Computed values

Li5Nb5Rh5Tl2In3 (C2) was studied in r2SCAN+rVV10, where its magnetic moment equals 0.00 μ_B/atom.
Within r²SCAN, SnPt2O6 (#58) is found to have a magnetic moment of 0.00 μ_B/atom.
Within r2SCAN+U, W7O26P2 (#150) is found to have a magnetic moment of 0.00 μ_B/atom.
Al2GeO5 (C2/c) was studied in r²SCAN, where its magnetic moment equals 0.00 μ_B/atom.
MgSr2SbO6 (#225) was studied in r²SCAN (remark: the magnetic order is undecided), where its magnetic moment equals 0.10 μ_B/atom.
Within r2SCAN+rVV10, BiYCa8S4F14 (#99) is found to have a magnetic moment of 0.00 μ_B/atom.
Within r2SCAN+U, CoRb2O4 (#62) is found to have a magnetic moment of 0.00 μ_B/atom.
Y2ZrN3 (P-3m1) was studied in r²SCAN, where its magnetic moment equals 0.00 μ_B/atom.
Ag8Ba (#63) was studied in r²SCAN, where its magnetic moment equals 0.00 μ_B/atom.
Ni4AgO5 (#12) was studied in r²SCAN, where its magnetic moment equals 0.00 μ_B/atom.
Within r²SCAN, SrLa2O2(O2)2 (C2/m) is found to have a magnetic moment of 0.00 μ_B/atom.
ZnCd2Mg4Li14Si7Te28 (#82) was studied in r²SCAN, where its magnetic moment equals 0.00 μ_B/atom.
YBaLiSe3 (#63) was studied in r2SCAN+rVV10, where its magnetic moment equals 0.00 μ_B/atom.
Within r²SCAN, Be24Ba8O31 (#174) is found to have a magnetic moment of 0.00 μ_B/atom.
antiperovskite SnCo3C was studied in r²SCAN, where its magnetic moment equals 0.58 μ_B/atom.
Within HSE06, BeB2S4 (#82) is found to have a magnetic moment of 0.00 μ_B/atom.
Within r²SCAN, Rb2SiO3 (Cmcm) is found to have a magnetic moment of 0.00 μ_B/atom.
Li3MgGeP3 (Cm) was studied in r²SCAN, where its magnetic moment equals 0.00 μ_B/atom.
Within r²SCAN, NiGeTe (#198) is found to have a magnetic moment of 0.00 μ_B/atom.
Hf4InS7 (#166) was studied in r2SCAN+rVV10, where its magnetic moment equals 0.00 μ_B/atom.
Within r2SCAN+U, MoCuO2 (#166) is found to have a magnetic moment of 0.00 μ_B/atom.
Within HSE06, OsTiYO6 (#149) is found to have a magnetic moment of 0.00 μ_B/atom.